Computed values

* AlPt3 (space group #221): DFT (r2SCAN) mean absorption cross section per unit volume of a small sphere in water at wavelengths from 700 to 1350 nm 3.5 μm² per μm³, mean absorption cross section per unit volume of a small sphere in water at wavelengths from 400 to 700 nm 8.9 μm² per μm³
* Rh5RuSc2C (space group #107): DFT (r2SCAN) mean absorption cross section per unit volume of a small sphere in water at wavelengths from 700 to 1350 nm 5.4 μm² per μm³, mean absorption cross section per unit volume of a small sphere in water at wavelengths from 400 to 700 nm 12.3 μm² per μm³